First-principles data

Compound & Space group & Theory & Result \\
\hline
C22H26F4I2N4O2 & P-1, No. 2 & r2SCAN+rVV10 & B/G 2.15; longitudinal sound velocity 3.32 km s⁻¹; transverse sound velocity 1.78 km s⁻¹; average elastic wave velocity vm 1.99 km s⁻¹; θ_Debye 277 K; minimum lattice contribution to the thermal conductivity 0.84 W m⁻¹ K⁻¹ \\
NaBaFe4As4 & Cmmm, No. 65 & DFT (r2SCAN) & E_form -0.50 eV/atom \\
TeSe & Fm-3m, No. 225 & r2SCAN+rVV10 & 5s orbital population per Te atom (occupied states) 1.9; barycentre of the filled part of the Te 5s band referenced to the Fermi energy -11.48 eV; 5p orbital population per Te atom (occupied states) 3.8; barycentre of the filled part of the Te 5p band referenced to the Fermi energy -3.37 eV; 4p orbital population per Se atom (occupied states) 4.2; barycentre of the filled part of the Se 4p band referenced to the Fermi energy -3.91 eV \\
RhPdAuSn & F-43m, No. 216 & DFT (r2SCAN) & density of electronic states at εF 0.55 per eV per atom \\
PbNb3S6 & P63/mcm, No. 193 & DFT (r2SCAN) & unscreened Drude plasma energy 2.16 eV; unscreened plasma energy (minimum over polarisation directions) 0.55 eV; energy of the lowest plasmon mode 0.77 eV; interband absorption onset energy 0.34 eV; width Δ(ħω) of the transparency band above the plasmon 0.64 eV; solar absorptance of an opaque sample 67 % \\
SrCuHg2F8 & P-1, No. 2 & r2SCAN shifted to the HSE06 gap & refractive index in the long-wavelength limit 1.62; electronic dielectric constant 2.61; real part of the complex refractive index at 589 nm 1.63; Δn (long-wavelength limit) 0.038; birefringence at a wavelength of 589 nm 0.043; Abbe's number 47 \\
IrAsSe & Pca21, No. 29 & r2SCAN shifted to the HSE06 gap & refractive index for 589 nm light polarised parallel to the a-axis 4.15; refractive index along the b axis at 589 nm 4.18; nc(589 nm) 4.16 \\
RbKOsF6 & P312 & DFT (r2SCAN) & site-resolved magnetic moment (Os) 1.03 Bohr magnetons \\
Sr2Rh3PtGa4 & P-4m2, No. 115 & DFT (r2SCAN) & bare plasma frequency ωpl 3.77 eV; rms Fermi velocity ⟨v_F²⟩^(1/2) 5.22 ×10⁵ m/s; ρ·λ 18.9 ×10⁻¹⁶ Ω m²; plasma frequency along the direction where it is lowest 2.83 eV; ωp,max 4.17 eV; product of resistivity and electron mean free path along the most favourable axis 15.6 ×10⁻¹⁶ Ω m² \\
SrY2Se4 & Cmcm, No. 63 & r2SCAN + spin-orbit coupling & energy separation of the spin-split valence bands 0.00 meV; valence-band spin-splitting coefficient α 0.00 eV Å; conduction-band spin splitting Δc 0.00 meV; spin-splitting strength α in the conduction band 0.00 eV Å \\
MnNpBr6 & R-3, No. 148 & r2SCAN+U+rVV10 & density-of-states mass of conduction electrons 4.0 m0; conduction band effective density of states Nc at 300 K 2e+20 per cm³; E(next same-spin CB) − E(lowest CB) 0.05 eV; energy of the opposite-spin conduction band minimum above the CBM 0.79 eV; effective hole mass 3.1 m0; hole density-of-states effective mass 5.2 m0 \\
PdGa4Al & I4/mcm, No. 140 & DFT (r2SCAN) & R(450 nm) 74 %; R(550 nm) 71 %; R(633 nm) 70 %; R(650 nm) 69 % \\
FrInO2 & I-42d, No. 122 & DFT (r2SCAN) & mh (∥ ab) 5.8 m0; hole effective mass along c 2.8 m0 \\
C12N2Br2F8 & P21/c, No. 14 & r2SCAN+rVV10 & conduction-band effective mass at 6° from [101] 4.7 m0; electron effective mass along [010] 26 m0; conduction-band effective mass at 3° from [10−1] 32 m0 \\
InTaF6 & Fm-3m, No. 225 & DFT (r2SCAN) & density-of-states mass of conduction electrons 14 m0; conduction band effective density of states Nc at 300 K 1.3e+21 per cm³; energy difference between the first and second conduction bands 0.00 eV; effective hole mass 1.5 m0; hole density-of-states effective mass 3.4 m0; NV (300 K) 1.6e+20 per cm³ \\
Ag2ZnMnO4 & P2/m, No. 10 & r2SCAN+U & shear modulus G 40.4 GPa; Young's modulus E 111 GPa; ν 0.37; density 6.90 g/cm³; hydrostatic bulk modulus 140 GPa; universal elastic anisotropy index 6.1 \\
Cs3PdH5 & P4/mbm, No. 127 & DFT (r2SCAN) & Pd–H nearest-neighbor distance 1.65 Å; Cs–H nearest-neighbor distance 2.98 Å \\
K2ZnCl4 & Pnma & r2SCAN+rVV10 shifted to the HSE06 gap & refractive index in the long-wavelength limit 1.63; electronic dielectric constant 2.65; real part of the complex refractive index at 589 nm 1.65; Δn (long-wavelength limit) 0.023; birefringence at a wavelength of 589 nm 0.024; Abbe's number 48 \\
BeCN2 & I-42d, No. 122 & DFT (r2SCAN) & density-of-states mass of conduction electrons 1.5 m0; conduction band effective density of states Nc at 300 K 4.8e+19 per cm³; energy difference between the first and second conduction bands 0.58 eV; effective hole mass 1.9 m0; hole density-of-states effective mass 6.3 m0; NV (300 K) 4e+20 per cm³ \\
Ca3IrAl3Ge2 & P-62m & DFT (r2SCAN) & CIELAB lightness 75; CIELAB a* (+ red, − green) -4; b* coordinate in CIELAB colour space 2; chroma C* 4 \\
La2CoCuGa & P21/m, No. 11 & DFT (r2SCAN) & main component Vzz of the EFG tensor at Co -3.84 ×10²¹ V/m²; asymmetry parameter η of the Co EFG tensor 0.54; modulus of the cobalt nuclear quadrupole coupling e²Qq/h 39.0 MHz; highest-frequency Co NQR line 8.09 MHz; main component Vzz of the EFG tensor at Cu 3.02 ×10²¹ V/m²; asymmetry parameter η of the Cu EFG tensor 0.82 \\
TiTaMoIr & F-43m, No. 216 & DFT (r2SCAN) & E_form -0.65 eV/atom \\
NaBaScF6 & P-31c & DFT (r2SCAN) & main component Vzz of the EFG tensor at Na 0.45 ×10²¹ V/m²; asymmetry parameter η of the Na EFG tensor 0.00; modulus of the sodium nuclear quadrupole coupling e²Qq/h 1.14 MHz; highest-frequency Na NQR line 0.570 MHz; main component Vzz of the EFG tensor at Ba -2.82 ×10²¹ V/m²; asymmetry parameter η of the Ba EFG tensor 0.00 \\
CuAmOSe & P4/nmm, No. 129 & DFT (r2SCAN) & modulus of the oxygen nuclear quadrupole coupling e²Qq/h 0.284 MHz; highest-frequency O NQR line 0.085 MHz; main component Vzz of the EFG tensor at Se -0.50 ×10²¹ V/m²; asymmetry parameter η of the Se EFG tensor 0.00 \\
Sr5TaN5 & Pbcm & r2SCAN shifted to the HSE06 gap & refractive index for 589 nm light polarised parallel to the a-axis 2.44; refractive index along the b axis at 589 nm 2.52; nc(589 nm) 2.48 \\
Gd2RuPt & P4/mmm & DFT (r2SCAN) & PDOS(EF) of gadolinium 5d orbitals per eV per atom of Gd 0.21; PDOS(EF) of gadolinium 4f orbitals per eV per atom of Gd 0.010; PDOS(EF) of ruthenium 4d orbitals per eV per atom of Ru 0.23; PDOS(EF) of platinum 5d orbitals per eV per atom of Pt 0.079 \\
Ca2Bi10O17 & Cm, No. 8 & r2SCAN+rVV10 & electron effective mass along [010] 1.2 m0; conduction-band effective mass at 19° from the a axis 1.5 m0; electron effective mass at 19° from c* 2.2 m0 \\
Sr6NiRu2O12 & C2/m, No. 12 & r2SCAN+U & density-of-states mass of conduction electrons 20 m0; conduction band effective density of states Nc at 300 K 2.2e+21 per cm³; E(next same-spin CB) − E(lowest CB) 0.00 eV; effective hole mass 7.1 m0; hole density-of-states effective mass 6.0 m0; NV (300 K) 3.7e+20 per cm³ \\
La6Sb3P2Te & C2/m & r2SCAN+rVV10 & density of states at the Fermi level with spin-orbit coupling 0.22 per eV per atom \\
MgPt2B & P6222, No. 180 & DFT (r2SCAN) & bulk modulus B0 166 GPa \\
Zr4AuZn3 & Pmm2, No. 25 & DFT (r2SCAN) & ρλ along the worst axis 97.0 ×10⁻¹⁶ Ω m² \\
Sr4Ca & R-3m & DFT (r2SCAN) & V/N 54.2 Å3/atom \\